Computed values

compound	symmetry	case	method	remark	net magnetization [μB/atom]
BaMnP2Se8	P-3	(10-10) surface, 5.3 Å film	HISS	doubtful	0.42